compound & symmetry & functional & result \\
\hline
CaSc3O3N & Pm-3m & r2SCAN, from the optical spectrum & free-carrier plasma frequency ω_p 5.52 eV \\
Be4AlAsSe4 & I-4 & DD-r2SCANH with spin-orbit coupling & offset of the lowest direct gap above the band gap computed with DD-r²SCANH 0.36 eV \\
Bi2Hg3TaF12 & P-1 & r2SCAN+rVV10 & calculated band gap E_g 0.00 eV \\
thallium(III) chloride (TlCl3) & Fddd & r2SCAN & net magnetic moment μ 0.00 μB per atom \\
Cu6Cr3RhMo4O24 & R-3 & derived from Berry phases for the Born charges (r2SCAN) & largest principal Born effective charge of Mo 11.26 e \\
ReOsGaAl2Si & C2 & HSEsol & net magnetic moment μ 0.00 μB per atom \\
Li2AgSb & F-43m & r2SCAN+rVV10 & net magnetic moment μ 0.00 μB per atom \\
CsRb4SnP3 & P2_1/c & r2SCAN+rVV10 & r2SCAN phonon thermal conductivity in the a direction at 300 K from Boltzmann transport theory 0.38 W/m·K; phonon thermal conductivity along b at 300 K from r²SCAN Boltzmann transport calculations 0.40 W/m·K; κ_L along c at 300 K (r2SCAN-BTE) 0.36 W/m·K; Λ at κ_cum/κ_L = 0.5 (r2SCAN phonon BTE, 300 K) 16.4 nm; average lattice thermal conductivity κ_L at 300 K without isotope scattering (Boltzmann transport equation, r2SCAN) 0.38 W/m·K; four-phonon scattering fraction for heat-carrying modes at 300 K from the Boltzmann transport equation with r2SCAN 11.9 % \\